{"compound": "cubic Pd-Hg compound PdHg2", "space_group": "Fm-3m, No. 225", "system": "wavelength: 633, thickness: 10", "method": "PBEsol, from the optical spectrum", "Drude plasma energy ħω_p [eV]": 6.87}
{"compound": "monoclinic BiTi2NCl2", "space_group": "P2/m, No. 10", "method": "r2SCAN, from the optical spectrum", "Drude plasma energy ħω_p [eV]": 4.62}
{"compound": "orthorhombic K-Hg compound KHg2", "space_group": "Imma, No. 74", "method": "r2SCAN, from the optical spectrum", "Drude plasma energy ħω_p [eV]": 4.23}
{"compound": "tetragonal lithium indium sulfide (Li16In2S7)", "space_group": "I4/mmm, No. 139", "system": "wavelength: 633, thickness: 10", "method": "r2SCAN, from the optical spectrum", "Drude plasma energy ħω_p [eV]": 3.20}
{"compound": "trigonal magnesium indium nitride (MgInN)", "space_group": "P-3m1, No. 164", "method": "r2SCAN+rVV10, from the optical spectrum", "Drude plasma energy ħω_p [eV]": 5.23}
{"compound": "LaCo2B2", "space_group": "I4/mmm", "system": "wavelength: 633, thickness: 10", "method": "r2SCAN, from the optical spectrum", "Drude plasma energy ħω_p [eV]": 3.83}
{"compound": "orthorhombic vanadium ruthenium boride (VRuB3)", "space_group": "Cmcm, No. 63", "method": "r2SCAN, from the optical spectrum", "Drude plasma energy ħω_p [eV]": 4.30}
{"compound": "CaMg3B4", "space_group": "P-6m2", "system": "wavelength: 633, thickness: 10", "method": "PBEsol, from the optical spectrum", "Drude plasma energy ħω_p [eV]": 4.51}